According to EAM (force field), Mo3 Ta1 W1 (I4mm) has a compression modulus of 264 GPa.